DFT results

| compound | system | functional | remark | result |
|---|---|---|---|---|
| amorphous SiO2 (4.1 OH/nm²) | etch step (*O)2SiF2 + HF(g) → (*O)SiF3 + *OH (HF breaking the Si-O back bond; once the site has reacted with 1 HF), starting geometry around one Si atom: Si-F bonds of 1.57 and 1.58 Å, Si-O bonds of 1.59 and 1.61 Å, in a cell of 1.45 nm² | ωB97M-V//r2SCAN+rVV10 with a CCSD(T) cluster correction | not checked against measurements; one patch of a glass that a learned potential made; one site of one small amorphous model; the surface is metastable, as it has a lower form | initial-state adsorption energy E_ads (negative values indicate binding) -0.59 eV; ΔE from the separated reactants to the product -0.60 eV |
| clean Ge(001)-(2×1) under +1.5% biaxial strain | reaction SiH2Cl2(g) → SiHCl2* + H* (dissociative adsorption) at the two atoms of one dimer (bare Ge and bare Ge), cell cross-section 2.64 nm² parallel to the surface | r2SCAN+rVV10 | not checked against measurements | binding energy before reaction (negative if bound) -0.43 eV; ΔE_rxn from the separated reactants to the product -1.69 eV |
| β-Si3N4(0001) with 6.0 NH2 and 6.0 NH per nm² | reaction N-WF5* + NH3 → N-WF4(NH2)* + HF (co-reactant's ligand exchange; following N-H* + WF6 → N-WF5* + HF; the grafted W is bonded to one N of the surface; one surface proton has also moved), 1.50 nm² cell | HSE06-D3(BJ)//r2SCAN+rVV10 | not checked against measurements | binding energy before reaction (negative if bound) -0.43 eV; E_rxn (separated products vs. separated reactants) 0.58 eV; energy change from the separated reactants to the separated products, at the energetically preferred site found 0.57 eV; reaction energy ΔE, separated reactants → adsorbed products (before desorption) 0.06 eV; E_des of the gaseous product 0.52 eV |
| Si(111), with one OH on each top Si atom | reaction O-H* + HfCl4 → O-HfCl3* + HCl (first ligand exchange), cell cross-section 1.15 nm² parallel to the surface | ωB97M-V//r2SCAN+rVV10 | not checked against measurements | binding energy before reaction (negative if bound) -1.25 eV; E_rxn (separated products vs. separated reactants) -1.18 eV; reaction energy ΔE, separated reactants → adsorbed products (before desorption) -1.23 eV; E_des of the gaseous product 0.05 eV |
| bare (111) facet of bixbyite-structured In2O3 | ligand transfer O* + Hacac → O-H* + acac*, which hands acac to a top In atom (originally bonded to 5 O), simulation cell with a 1.78 nm² cross-section parallel to the surface | HSE06-D3(BJ)//r2SCAN+rVV10 | not checked against measurements | initial-state adsorption energy E_ads (negative values indicate binding) -1.40 eV; ΔE from the separated reactants to the product -1.83 eV; reaction energy (from the separated reactants to the product, in the surface's lowest form found) -2.15 eV |
| hydroxylated m-HfO2(-111) with 2.3 terminal OH and 2.3 μ-OH per nm² | etch step *Hf + *OH + HI(g) → *Hf-I + H2O(g) (HI turning OH into H2O), simulation cell with a 1.31 nm² cross-section parallel to the surface | rev-vdW-DF2//r2SCAN+rVV10 | not checked against measurements | initial-state adsorption energy E_ads (negative values indicate binding) -0.46 eV; reaction energy at infinite separation of both reactants and products -0.34 eV; most favorable ΔE_r among the sites examined, with reactants and products both at infinite separation -0.40 eV; reaction energy before product desorption, relative to the separated reactants -1.43 eV; desorption energy (E_des) of the gas-phase product 1.08 eV |
| hydroxylated α-Al2O3(0001), with 15.3 bridging OH per nm² | reaction Ru(dmbd)(CO)3 → Ru(dmbd)(CO)2* + CO (neutral ligand's displacement; dmbd = 2,3-dimethylbutadiene), 1.37 nm² cell | rev-vdW-DF2//r2SCAN+rVV10 | not checked against measurements | binding energy before reaction (negative if bound) -0.53 eV; E_rxn (separated products vs. separated reactants) 0.70 eV; energy change from the separated reactants to the separated products, at the energetically preferred site found 0.62 eV; reaction energy ΔE, separated reactants → adsorbed products (before desorption) 0.50 eV; E_des of the gaseous product 0.21 eV |
| clean Si(001)-2×1 | reaction SiHCl3(g) → SiCl3* + H* (dissociative adsorption; SiCl3 goes to the Ge atom and H to the Si atom) at neighbouring atoms of two dimers in one row (bare Si and bare Ge), 2.36 nm² cell | r2SCAN+rVV10 | not checked against measurements | binding energy before reaction (negative if bound) -0.40 eV |